Computed values

monoclinic HfO2 (space group P21/c), S on O's site, charge +3, spin 1/2, on the O site with 3 Hf at a mean 2.08 Å, about C1 symmetry, nucleus: Hf with 7 O at 2.09 to 2.25 Å and 1 S at 2.61 Å, 2.61 Å from the atom with the most spin | HSE06 (remark: this charge is never the stable one; the isotropic part lacks core polarization) | principal ¹⁷⁷Hf hyperfine value (smallest in size) -8.70 MHz | principal ¹⁷⁷Hf hyperfine value (middle in size) -10.4 MHz | principal ¹⁷⁷Hf hyperfine value (largest in size) -10.6 MHz